Calculated properties

We ran transition-state theory on r2SCAN+rVV10 on the reaction O-H* + HfCp2Cl2 → O-Hf(C5H5)Cl2* + CpH (HfCp2Cl2 = dichlorobis(cyclopentadienyl)hafnium) at a full inhibitor layer of acetic acid (bound by AcOH + OH* → C2H3O2* + H2O; 3.4 per nm²), less one molecule per cell, on amorphous SiO2 film surface with an areal OH density of 4.1/nm² (1.45 nm² supercell, gas pressure 10 Pa) (remark: not checked against measurements; one patch of a glass that a learned potential made; the slab has a lower form; with estimated vibrations) and found that its log10 of the first-order pre-exponential factor for reaction of the adsorbed species in s⁻¹ at 250 °C is 10.6 and its log k (base 10, k in s⁻¹) for the surface reaction from the adsorbed state at 250 °C is -5.2.
We ran transition-state theory on r2SCAN+rVV10 on the reaction HfCp(NMe2)3 → Hf(C5H5)(NMe2)2* + NMe2* (HfCp(NMe2)3 = (cyclopentadienyl)tris(dimethylamido)hafnium) at a full inhibitor layer of ethanol (bound by EtOH → C2H5O* + ½ H2; 6.7 per nm²) on clean tungsten (110) surface (1.48 nm² supercell, gas pressure 10 Pa) (remark: not checked against measurements; from a constrained structure, not a true saddle; the inhibitors move aside, over an unknown barrier; with estimated vibrations) and found that its log10 of the first-order pre-exponential factor for reaction of the adsorbed species in s⁻¹ at 250 °C is 8.2 and its log k (base 10, k in s⁻¹) for the surface reaction from the adsorbed state at 250 °C is -40.7.